First-principles data

A B-for-Al substitution next to a B-for-Al substitution (B_Al–B_Al) in wurtzite AlN (charge +1, spin 1/2, about C1 symmetry, nucleus: Al with 4 N at 1.88 to 1.93 Å, 4.29 Å from the atom with the most spin) was studied in r2SCAN on HSE06 geometries (remark: the isotropic part lacks core polarization), where its isotropic hyperfine parameter a for ²⁷Al equals 17.7 MHz and its ²⁷Al anisotropic hyperfine constant b (A∥ = a + 2b) equals 3.01 MHz.